α-quartz SiO2(10-10) with 7.6 vicinal silanols per nm², band of the Si-O stretch of OH bonded to Si (mixed with the motion of the slab's own bonds; the higher in wavenumber of 2 such; 5 modes per cell), cell area 1.3 nm² by r2SCAN+rVV10 (remark: such values missed their lab check in r2SCAN+rVV10) -> harmonic frequency ω of the band's lowest-frequency mode 957 1/cm, maximum harmonic wavenumber among the band's modes 990 1/cm